Simulation summary

## RbNa(O2)2 (P-1)
DFT-r2SCAN results
average volume of rubidium atoms by Bader partitioning: 24.8 Å3
average volume of sodium atoms by Bader partitioning: 8.9 Å3
average volume of oxygen atoms by Bader partitioning: 16.8 Å3

## Ni3MoO4(TeO3)2 (P212121)
r2SCAN+U shifted to the HSE06 gap results
direct absorption onset at α = 1 μm⁻¹: 4.03 eV
calculated onset energy in excess of the band gap Eg: 0.04 eV
direct absorption onset at α = 10 μm⁻¹: 4.33 eV
direct optical absorption coefficient α at λ = 589 nm: 0.00 per μm
photovoltaic efficiency limit of a 0.5 μm film from direct optical transitions: 0.0 %

## CrSbS (P213)
r2SCAN shifted to the HSE06 gap results
long-wavelength refractive index: 3.74
high-frequency dielectric constant: 14.0
RI at 589 nm: 5.47
direct absorption onset at α = 1 μm⁻¹: 1.70 eV
calculated onset energy in excess of the band gap Eg: 0.57 eV
direct absorption onset at α = 10 μm⁻¹: 1.95 eV

## Ca2PtCuN (P4/mmm)
DFT-r2SCAN results
absorption cross section per unit volume of a small sphere in water from 400 to 700 nm: 16 μm²/μm³
absorption cross section per unit volume of a small sphere in water from 700 to 1350 nm: 2.6 μm²/μm³

## C10H10BrO5P (P-1)
r2SCAN+rVV10 results
electric field gradient Vzz at P: -3.48 ×10²¹ V/m²
asymmetry parameter η of the P EFG tensor: 0.34
electric field gradient Vzz at Br: 74.1 ×10²¹ V/m²
asymmetry parameter η of the Br EFG tensor: 0.10
magnitude of CQ(Br): 553 MHz
highest nuclear quadrupole resonance frequency of bromine: 277 MHz

## Fe2Co2Al7 (C2/m)
DFT-r2SCAN results
n(Fe 3d) per atom summed over filled states: 6.9
EF-referenced center of mass of the occupied Fe 3d partial DOS: -2.50 eV
n(Co 3d) per atom summed over filled states: 8.0
EF-referenced center of mass of the occupied Co 3d partial DOS: -2.06 eV
n(Al 3p) per atom summed over filled states: 2.3
EF-referenced center of mass of the occupied Al 3p partial DOS: -4.21 eV

## CsAmI3 (Cmcm)
r2SCAN+rVV10 results
formation energy: -1.7 eV/atom

## Mg2ZnAl3 (R-3m)
DFT-r2SCAN results
ε1 at 633 nm: -31
imaginary dielectric function ε2(633 nm): 28

## Ti4Rh15Sn (P4/mmm)
DFT-r2SCAN results
interband part of Im ε(ω) at a photon energy of 0.5 eV: 68
interband part of Im ε(ω) at a photon energy of 0.75 eV: 50
interband part of Im ε(ω) at a photon energy of 1 eV: 61
interband part of Im ε(ω) at a photon energy of 1.25 eV: 52
interband part of Im ε(ω) at a photon energy of 1.5 eV: 43
interband part of Im ε(ω) at a photon energy of 2 eV: 39

## BaAgSi2 (Cmcm)
DFT-r2SCAN results
dNN(Si–Si): 2.37 Å
Ag–Si nearest-neighbor distance: 2.60 Å
Ba–Si nearest-neighbor distance: 3.41 Å

## ZrB12 (Fm-3m)
DFT-r2SCAN results
electric field gradient Vzz at Zr: 0.00 ×10²¹ V/m²
electric field gradient Vzz at B: 1.13 ×10²¹ V/m²
asymmetry parameter η of the B EFG tensor: 0.91
magnitude of CQ(B): 1.11 MHz
highest nuclear quadrupole resonance frequency of boron: 0.627 MHz

## CaB12 (Fm-3m)
DFT-r2SCAN results
dNN(B–B): 1.74 Å
Ca–B nearest-neighbor distance: 2.79 Å